First-principles data

When Ru₂W₂Ta in I4/mmm is calculated with r²SCAN, the ρλ figure of merit for c-axis transport is 20.25 10⁻¹⁶ Ω m².
When ordered Nb₀.₂Ta₀.₈ in I4/mmm is calculated with r²SCAN, the ρλ figure of merit for c-axis transport is 5.165 10⁻¹⁶ Ω m².
When Pt₃Rh in P4/mmm is calculated with PBEsol, the ρλ figure of merit for c-axis transport is 4.114 10⁻¹⁶ Ω m².
When RhPdSrGe₂ in I4̄m2 is calculated with r²SCAN, the ρλ figure of merit for c-axis transport is 20.78 10⁻¹⁶ Ω m².
When AgSrGe₃ in I4mm is calculated with r²SCAN, the ρλ figure of merit for c-axis transport is 98.85 10⁻¹⁶ Ω m².
When AgCu3Ga2 in P3m1 (on the lattice of AgCu3Al2) is calculated with r²SCAN, the ρλ figure of merit for c-axis transport is 9.938 10⁻¹⁶ Ω m².
We ran r²SCAN on SrCuGe in P63/mmc and found that its ρλ figure of merit for c-axis transport is 104.8 10⁻¹⁶ Ω m².
When hcp rhodium in P6₃/mmc (at 4 GPa) is calculated with r²SCAN, the ρλ figure of merit for c-axis transport is 2.668 10⁻¹⁶ Ω m².
When ZnAgIn in P4/nmm (on the lattice of AuAgIn) is calculated with r²SCAN, the ρλ figure of merit for c-axis transport is 16.93 10⁻¹⁶ Ω m².
When Al₄CuSi in R3̄m is calculated with r²SCAN, the ρλ figure of merit for c-axis transport is 21.32 10⁻¹⁶ Ω m².
When Ba2SrMg in P4/mmm (on the lattice of Ba2SrZn) is calculated with r²SCAN, the ρλ figure of merit for c-axis transport is 27.75 10⁻¹⁶ Ω m².
We ran r²SCAN on Y2CoZnC in P4/mmm and found that its ρλ figure of merit for c-axis transport is 8.363 10⁻¹⁶ Ω m².
When NiMg in R3̄m is calculated with PBEsol, the ρλ figure of merit for c-axis transport is 8.511 10⁻¹⁶ Ω m².
When Ag₂In₂AuSb in R3̄m is calculated with PBEsol, the ρλ figure of merit for c-axis transport is 14.30 10⁻¹⁶ Ω m².
We ran r2SCAN+rVV10 on Zn₂Ni₂WTi in P3̄m1 and found that its ρλ figure of merit for c-axis transport is 12.55 10⁻¹⁶ Ω m².
When Rh₂IrHf in P4/mmm is calculated with r²SCAN, the ρλ figure of merit for c-axis transport is 6.859 10⁻¹⁶ Ω m².
We ran WC on Zn₂AuMg₃ in P4/mmm and found that its ρλ figure of merit for c-axis transport is 10.14 10⁻¹⁶ Ω m².
When Ag₂AuPt in P6̄m2 is calculated with SOGGA, the ρλ figure of merit for c-axis transport is 14.16 10⁻¹⁶ Ω m².
We ran r²SCAN on In₂AgSc₃ in P4/mmm and found that its ρλ figure of merit for c-axis transport is 17.63 10⁻¹⁶ Ω m².
When HfPS in P4/nmm is calculated with PBEsol (remark: doubtful), the ρλ figure of merit for c-axis transport is 57.83 10⁻¹⁶ Ω m².
When Rh₃TiSc₂ in P4/mmm is calculated with PBEsol, the ρλ figure of merit for c-axis transport is 8.253 10⁻¹⁶ Ω m².
We ran r²SCAN on Al₂Zn₃ in I4/mmm and found that its ρλ figure of merit for c-axis transport is 7.240 10⁻¹⁶ Ω m².
We ran PBEsol on In₂ZnLaCd in I4̄m2 and found that its ρλ figure of merit for c-axis transport is 22.62 10⁻¹⁶ Ω m².
When Mo₃WTa in I4mm is calculated with r²SCAN, the ρλ figure of merit for c-axis transport is 11.75 10⁻¹⁶ Ω m².